- TaSbO4F2 (P-1, no. 2): r2SCAN meta-GGA total magnetic moment per atom 0.00 μB per atom
- zinc-blende CdTe (F-43m): r2SCAN for the defects, against the other code's G0W0 band edges p-type doping limit above the G0W0 VBM 0.31 eV, n-type doping limit below the G0W0 CBM -0.76 eV
- half-Heusler TaCoSn, (100) surface, spin polarisation off: DFT (PBEsol) surface energy 2.51 J/m^2
- La2LuGa4AlO12 (Ibca, no. 73): r2SCAN meta-GGA rigidity modulus 85 GPa, Young's modulus 218 GPa
- Sm2SiO4(SeO4) (P-1, no. 2): r2SCAN+rVV10 mass density 5.99 g/cc, E_compound − E_competing phases -13 meV atom⁻¹
- Hf3SiC2 (P63/mmc, no. 194), isolated O impurity: r2SCAN meta-GGA heat of solution of oxygen on the carbon sublattice -4.18 eV, enthalpy of solution of O substituting for C at the solubility limit 1.44 eV, O_C defect relaxation volume ΔV_rel -4.2 Å3
- Pd2AlBi (P4/nmm, no. 129): r2SCAN meta-GGA mass density 9.77 g/cc, E_compound − E_competing phases 70 meV atom⁻¹, cohesive energy E_c 4.07 eV atom⁻¹, density of states at the Fermi level 0.35 per eV per atom
- Mn2FeH6 (Fm-3m, no. 225): r2SCAN meta-GGA maximum local moment m_max 3.96 μ_B, magnetic polarization J 0.00 T, min(E_non-FM) − E_FM -181 meV per magnetic atom